Simulation summary

Crystal & Space group & Method & Unscreened intraband plasma energy [eV] & Minimum Drude plasma frequency over polarization directions [eV] & Energy of the lowest-lying plasmon [eV] & Plasmonic quality factor −ε$_1$/ε$_2$ at 633 nm & Absorptance averaged over the solar spectrum in the opaque limit [%] & Fraction of daylight transmitted by a 10-nm-thick film [%] \\
\hline
Ta$_6$NbMo$_5$ & Cmmm, orthorhombic & r2SCAN meta-GGA & 6.82 & 6.19 & 14.74 & 0.18 & 33 & 26 \\
Ni10SnP3 & P-3m1 & r2SCAN meta-GGA & 1.35 & 1.18 & 19.96 & 0.17 & 43 & 28 \\
Y$_2$Pd$_2$In$_3$ & C2/m, monoclinic & r2SCAN meta-GGA & 3.99 & 3.72 & 12.21 & 0.25 & 39 & 30 \\
Ba$_2$SrCaPd & P4/mmm, tetragonal & r2SCAN meta-GGA & 2.59 & 2.50 & 5.03 & 0.78 & 43 & 57 \\